Calculations on a nearest-neighbor Y_Zr–Nb_Zr pair in monoclinic zirconium oxide (charge +1, spin 1/2, about C1 symmetry, nucleus: Nb with 7 O at 1.89 to 2.28 Å, part of the defect, 3.69 Å from the atom with the most spin) with r2SCAN on HSE06 geometries (remark: not checked against measurements; the sign means little, as η is near 1) yield an eQV_zz/h of the ⁹³Nb nucleus of -69.0 MHz.

Calculations on In on Hf's site next to Nb on Hf's site in monoclinic HfO2 (P21/c) (charge -1, spin 1/2, about C1 symmetry, nucleus: Nb with 7 O at 1.94 to 2.27 Å, part of the defect and with the most spin) with r2SCAN on HSE06 geometries (remark: not checked against measurements) yield an eQV_zz/h of the ⁹³Nb nucleus of 115 MHz.